First-principles data

Task: estimate the DFT-PBEsol result for a (010)-oriented film of MgCoGa₂ (thickness ≈ 7 Å, indices referred to the ordered cell, Al substituted for the outermost Ga).
Answer: work function 4.37 eV

Task: estimate the BLYP result for the (100) facet of LaRuNAs (No. 129) (6.1 Å thick film).
Answer: density of states within about 0.2 eV of the Fermi level 0.599 states/eV per atom

Task: estimate the optB88-vdW result for Ti₂Nb₂C₃N (No. 166) (remark: doubtful: it includes the strain energy of another functional's geometry).
Answer: formation energy -1.06 eV per atom

Q: What does HSE06+D3 give for an isolated sheet of Sn₂SSe₃ (No. 31) (1L)?
A: The calculated smallest direct gap is 1.747 eV.